According to HSE06, ordered In$_{0.5}$Al$_{0.5}$P$_{0.25}$Sb$_{0.25}$As$_{0.5}$ (Cmm2) has a formation energy of -0.4 eV/atom.
At the PBEsol level, a Fe$_3$Ir(100) slab (Pmmn) (4.0 Å thick film) shows a surface energy of 2.9 J/m2.
At the r²SCAN level, a Sc$_3$Pd$_2$Cu(10$\bar{1}$0) slab (P$\bar{3}$m1) (8.0 Å thick film) shows a density of states within about 0.2 eV of the Fermi level of 0.729 states/eV per atom.
According to HSE06, a VRu$_3$Ge$_2$(101) slab (P4/mmm) (8.5 Å thick film) (remark: doubtful: it includes the strain energy of another functional's geometry) has a surface energy of 2.5 J/m2.
According to HSE06, an ordered Cs$_{0.5}$Rb$_{0.5}$PbBi(010) slab (Imm2) (10.5 Å thick film) has an electron affinity of 2.8 eV.
According to SevenNet-l3i5 (machine-learned potential), Nb$_{12}$Ga$_6$BC$_5$ (P$\bar{3}$1m) has a shear modulus (Hill average) of 67.01 GPa, a Young's modulus (Hill average) of 177.8 GPa, a highest zone-centre vibration of the computed cell of 616.3 cm⁻¹, an energy of mixing from Nb2GaC and Nb2GaB in the P63/mmc structure of -1.425 meV/atom, a Poisson's ratio (Hill average) of 0.327 and a longitudinal speed of sound in a polycrystal of 5.901 km/s.
At the HISS+SOC level, a Ba$_2$AuP(11$\bar{2}$0) slab (R3m) (4.6 Å thick film) shows a computed smallest direct gap of 1.741 eV.
At the r²SCAN level, Ta$_2$CuCo$_3$Al$_3$ (Amm2) shows a volume of 13 Å³/atom.
According to HSE06, the (100) surface of InB4Sb5 (Imm2) (3.7 Å film) has a computed smallest direct gap of 1.609 eV.
At the r²SCAN level, a Ta$_2$MoN$_3$(11$\bar{2}$0) slab (P$\bar{6}$m2) (8.7 Å thick film) shows a density of states within about 0.2 eV of the Fermi level of 0.388 states/eV per atom.
At the PBEsol level, the (100) surface of BaAg2Zn2 (I4/mmm) (9.4 Å film) shows a density of states within about 0.2 eV of the Fermi level of 0.462 states/eV per atom.
According to r²SCAN, a Sc$_2$Al$_3$Ge$_2$(100) slab (C2/m) (9.6 Å thick film) has a surface energy of 1.3 J/m2.
At the SOGGA level, ScCr$_2$Ga$_4$ (I4/mmm) shows a computed band gap of 0.0 eV.
According to HSE06, N substituting for O (site 4 of 4) in LiInW2O8 (C2/c) (1 in 32) has a computed widest gap near the Fermi level of 2.586 eV, a computed gap between filled and empty levels of 2.586 eV, a net spin moment of the cell of 1 μB and a largest spin moment on one atom of 0.664 μB.
At the HSE06 level, a sheet of W3MoS4Te4 shows a computed widest gap near the Fermi level of 1.830 eV and a computed gap between filled and empty levels of 1.830 eV.
At the rev-vdW-DF2 level, V$_{Zr}^{0}$ (site 1 of 2) in ordered Zr$_3$Ga$_{0.5}$Al$_{0.5}$ (P$\bar{6}$m2) (24-atom supercell) shows a density of states within about 0.4 eV of the Fermi level of 0.967 states/eV per atom.
According to MACE-MPA-0 (machine-learned potential), CaMg$_3$B$_{16}$ (Pm) has a formation energy of -0.1 eV/atom.
According to PBEsol, Ti$_{Ta}$ in CuTa$_2$O$_6$ (copper(II) tantalate) (Imm2) (1 out of 8) has a substitution energy of 1.3 eV.
According to HSE06, Al substituting for Sn in Au7AgIn2Sn2 (C2/m) (1 in 4) has a substitution energy of 0.2 eV.
According to HSE12s, a W$_7$Mo$_5$(100) slab (C2/m) (20.0 Å thick film) has a work function of 4.7 eV.
At the WC level, As substituting for Co in L10 CoPt (P4/mmm) (1 in 16) (remark: doubtful) shows a net spin moment of the cell of 33.59 μB.
According to SOGGA, F$_{C}$ in 211 MAX phase Ti$_2$AlC (1 out of 8) (remark: doubtful: it includes the strain energy of another functional's geometry) has a substitution energy of -1.1 eV.
According to r²SCAN, Bi$_{Se}$ in zinc-blende magnesium selenide (1 out of 27) has a net spin moment of the cell of 1 μB and a largest spin moment on one atom of 0.325 μB.
At the r²SCAN level, V$_{Ti}^{0}$ in TiWSi (Pnma) (24-atom simulation cell, with respect to the elemental phases) shows a formation energy of 3.8 eV.